First-principles data

At the GGA-PBEsol level, Ir substituting for Ru in YRu2Ga2B (P4/mmm) (1 in 8) shows a density of states within about 0.4 eV of the Fermi level of 0.357 states/eV per atom.
At the GGA-PBEsol level, a tetragonal PPd4(110) slab (I4_1/a) (3.6 Å thick film) shows a surface energy of 1.48 J/m².
At the GGA-PBEsol level, a tetragonal Cd2GeP4Sn(100) slab (I-4) (8.7 Å thick film) shows a surface energy of 0.75 J/m².
At the GGA-PBEsol level, a monoclinic Au3GaSn(010) slab (P2_1/m) (6.3 Å thick film) shows a surface energy of 0.81 J/m².
According to EAM (force field), tetragonal CuTa5W4 (P4/mmm) (remark: without LO-TO splitting) has a highest zone-center phonon frequency of 195 cm⁻¹.
At the OFR2 level, the point defect V_Ca⁰ in trigonal BaCaGa2Pt2 (P-3m1) (calculated in a cell of 24 atoms) shows a density of states within about 0.4 eV of the Fermi level of 0.573 states/eV per atom.
According to r2SCAN+rVV10, the (100) surface of Rh4CoNi5 (C2/m) (19.1 Å film) has a net magnetic moment of 1.05 μB per atom.
According to Hartree-Fock, Bi substituting for Cu in Sr2CuSi2O7 (P-421m) (1 in 4) (remark: doubtful) has a calculated widest gap near the Fermi level of 5.309 eV.
At the MACE-MPA-0+D3(BJ) (machine-learned potential) level, a neutral Sb-on-Te antisite (site 5 of 5) in Bi2Sb2STe5 (Cm) (30-atom cell, from the pure elements) shows a formation energy of 0.36 eV.
At the rev-vdW-DF2 level, monoclinic La2SnZn5 (P2_1/m) shows a density of states within about 0.4 eV of the Fermi level of 0.476 states/eV per atom.
At the LDA level, a neutral As-on-Ga antisite (next to 2 As and 2 Sb) in Ga2Al6As5Sb3 (Cm) (32-atom cell, from the pure elements) (remark: doubtful: it includes the strain energy of another functional's geometry) shows a formation energy of 1.60 eV.
At the r2SCAN+SOC level, a trigonal C2Ge2Nb3Ti(11-20) slab (P3m1) (7.9 Å thick film) (remark: doubtful: it includes the strain energy of another functional's geometry) shows a surface energy of 2.31 J/m².